Calculated properties

* (110) LiB$_{13}$C$_2$ surface in Imma, No. 74, B-terminated, with B beneath, from the bulk band edges: HSE06 conduction band minimum below the vacuum level 2.77 eV